Calculated properties

Calculations on an O atom (bonded to 1 Ga and 2 Zn; 2.93 Å from the defect) at an O vacancy holding one H (charge -1; as H on metal; the missing O was bonded to 1 In and 3 Zn; nearest metals Zn at 1.7 Å, Zn at 1.9 Å, Zn at 2.6 Å, In at 3.1 Å and Ga at 3.3 Å) in amorphous-phase InGaZnO₄ with r2SCAN (remark: not checked against measurements; a learned potential made the glass; metals trap two of the electrons, and in HSE06 such forms are almost never as stable as charge +1; without the cell's charged background, about 0.2 eV higher per unit of positive charge; with the core hole its sign may differ) yield an initial-state O 1s binding-energy shift (relative to its element's mean in the defect-free film) of -0.43 eV and an initial-state O 1s binding-energy shift (relative to the same atom without the defect) of -0.09 eV.